DFT results

compound & symmetry & case & theory & result \\
\hline
TiVNi4Zn2Sb4 & P-42m & double counting: fixed, bands: pbesol, kelvin: 600 & PBEsol+DMFT at 600 K with a fixed double counting, paramagnetic & paramagnet's gap by DMFT 0.0 eV; mass enhancement by DMFT 1.91; electronic heat capacity coefficient γ by DMFT, per formula unit 52.5 mJ/(mol K²); paramagnet's largest lasting local moment along one axis by DMFT 1.50 μB; largest instantaneous local moment along one axis by DMFT 2.39 μB \\
HfRuTaO$_7$ & P2/c & - & r2SCAN+rVV10 & density 8.20 g/cm³; energy above competing phases 61 meV/atom; cohesive energy 6.74 eV/atom \\
Zr$_2$TaFe$_6$ & P$\bar{3}$m1 & - & DFT-r2SCAN & energy above competing phases 13 meV/atom; cohesive energy 5.41 eV/atom; states at Fermi level 0.69 per eV per atom \\
Ti5VCrSb & Pmm2 & - & DFT-r2SCAN & formation energy -0.14 eV per atom \\